DFT results

LDA predicts that polar orthorhombic (Pca21) ZrO2 with Y on 6.25% of the cation sites and compensating vacancies on 1.56% of the O sites ((001) film at -1% biaxial strain, one quasi-random Zr30Y2O63 cell, lowest unconstrained path found for polarization reversal in 32 formula units) (remark: not checked against measurements) has a ΔE$_{sw}$ (switching barrier) of 20.2 meV per formula unit.
HSE06 on r²SCAN+rVV10 geometries gives In-doped polar orthorhombic ZrO$_{2}$ (Pca2₁) with In on 6.25% of cation sites and charge-compensating vacancies on 1.56% of O sites (stress-free, one quasi-random Zr30In2O63 cell, uniform polarization reversal through the tetragonal structure) a computed band gap (at the transition state) of 4.99 eV.
ωB97X-D3(BJ) gives the abstraction saddle point of the gas-phase reaction TaF$_{5}$ + CH$_{3}$ → TaF$_{4}$ + CH$_{3}$F (doublet path) an unsigned imaginary frequency ν$_{i}$ of 1074 cm^-1, a r(Ta–C) for the extra bond linking the two reactants of 3.46 Å, a Ta-C Mayer bond order (extra bond between the reactants) of 0.32, a total Hirshfeld charge of the reactant 1 fragment of -0.21 e and an excess of spin-up over spin-down electrons on the first reactant's atoms of 0.59.
RPBE gives Nb on Ir's site in fcc Ir (space group Fm-3m) (remark: the same calculation in PBEsol missed its lab check) an Ω$_{rel}$ of 2.8 Å³, a biaxial strain coefficient of the formation energy, (111) plane, tensile strain positive of -86 meV/% and a slope of defect formation energy vs. axial tensile strain, uniaxial stress in the [100] direction of -25 meV/%.
r²SCAN + T-matrix and Boltzmann transport gives In on C's site in 4H-SiC (space group P63mc) (4H polytype, hexagonal (h) C site, charge +2, 3 unpaired electrons, no free-carrier scattering, 1e20 defects/cm³) (remark: this method missed its lab check on dopants that give free carriers; leaves out scattering by the defect's spin or reorientation) an average inverse relaxation time for phonon-defect scattering at 2 THz (mass term only) of 1.2 ns⁻¹, an average inverse relaxation time for phonon-defect scattering at 3 THz (mass term only) of 9.6 ns⁻¹, an average inverse relaxation time for phonon-defect scattering at 4 THz (mass term only) of 67 ns⁻¹, an average inverse relaxation time for phonon-defect scattering at 6 THz (mass term only) of 330 ns⁻¹, an average inverse relaxation time for phonon-defect scattering at 8 THz (mass term only) of 81 ns⁻¹ and an average inverse relaxation time for phonon-defect scattering at 12 THz (mass term only) of 75 ns⁻¹.
ωB97M-V//ωB97X-D3(BJ) predicts that gaseous Ge(SH)⁻ (triplet, anion of: (sulfanyl)germanium) (remark: the singlet is spin-contaminated, so the true gap is probably about twice this) has a singlet energy relative to the triplet (without ZPE) of 0.17 eV.
r²SCAN + Boltzmann transport predicts that B19 MoIr (space group Pmma) (remark: this method missed its lab check; the phonons aren't converged) has an electron-phonon resistivity at 673 K along [100] of 26.3 micro-ohm cm, a b-axis phonon-limited resistivity at 673 K of 26.8 micro-ohm cm, a ρ$_{ph}$ along the c axis at 673 K of 27.0 micro-ohm cm and a direction-averaged phonon-limited resistivity at 673 K of 26.7 micro-ohm cm.
TASK gives Cu3Au-type ScIr$_{3}$ (remark: not checked against measurements) a ρλ at constant λ of 6.42 ×10⁻¹⁶ Ω m².
r²SCAN + T-matrix and Boltzmann transport predicts that a vanadium-for-Al substitution in wurtzite aluminum nitride (neutral, 2 unpaired electrons, 1e20 defects/cm³) (remark: this method missed its lab check; leaves out scattering by the defect's spin or reorientation) has an average phonon-defect scattering rate at 2 THz due to force-constant changes only of 0.20 ns⁻¹, an average phonon-defect scattering rate at 3 THz due to force-constant changes only of 1.1 ns⁻¹, an average phonon-defect scattering rate at 4 THz due to force-constant changes only of 4.7 ns⁻¹, an average phonon-defect scattering rate at 6 THz due to force-constant changes only of 74 ns⁻¹, an average phonon-defect scattering rate at 8 THz due to force-constant changes only of 47 ns⁻¹ and an average phonon-defect scattering rate at 12 THz due to force-constant changes only of 20 ns⁻¹.
r²SCAN on HSE06 geometries gives a vacancy of O next to a vacancy of Si in α-quartz SiO2 (space group P3221) (charge +1, spin 1/2, about C1 symmetry, nucleus: O with 1 O at 1.32 Å and 1 Si at 1.89 Å, 1.32 Å from the atom with the most spin) (remark: this charge is never the stable one) a ¹⁷O C$_{Q}$ of -14.8 MHz and a N↑ − N↓ in the atom's Voronoi cell of 0.409 electrons.
harmonic transition-state theory on RPBE//rev-vdW-DF2 gives the surface reaction SiClI$_{3}$* → SiClI$_{2}$* + I* on the Si-terminated MnP-type RhSi(011) surface (axes b < a < c) (remark: a reactant or product has no intact minimum; further bonds break past the saddle) a log10 of the probability of reaction per surface impingement from the gas at 300 °C of -8.1.
RPBE//r²SCAN+rVV10 gives initially bare Cu(111), after adsorbing 6.1 I per nm² (0.66 nm² cell) (remark: r2SCAN+rVV10 missed its lab check on level shifts) a φ of 4.46 eV and a work function change relative to the unmodified surface of -0.20 eV.
r²SCAN gives C at an interstitial site in ruthenium metal (space group #194) (most stable site, C next to 6 Ru, C taken from diamond) (remark: this method missed its lab check on heats of solution) a solution energy without ZPE correction of 1.64 eV.
GGA-PBEsol gives polar orthorhombic (Pca21) Hf$_{0.5}$Zr$_{0.5}$O$_{2}$ (clamped to the polar phase's (111) plane at +3% biaxial strain, in its own lowest orientation, one quasi-random Hf16Zr16O64 cell) (remark: not checked against measurements) a computed band gap of 3.98 eV.
r²SCAN gives an interstitial O2 molecule in amorphous In-Ga-Zn oxide (In:Ga:Zn = 1:3:6) (charge -1, as a superoxide ion, with O bonded to Ga at 2.20 Å, In at 2.51 Å, and O bonded to Ga at 2.10 Å, In at 2.62 Å) (remark: a learned potential made the glass) a d_O–O of 1.338 Å, a harmonic wavenumber of the highest localised defect vibration (host immobilised) of 1150 cm^-1 and an average Bader charge of those O atoms of -0.42 e.
PBE0-D3(BJ)//ωB97X-D3(BJ) predicts that gaseous HfCl3(OEt) (name: trichloro(ethoxo)hafnium) (remark: not checked against measurements) has a first vertical ionization energy of 10.66 eV, an AIE of 10.13 eV, an adiabatic electron affinity E$_{ea}$ of 0.59 eV and a vertical detachment energy (VDE) of the anion of 2.01 eV.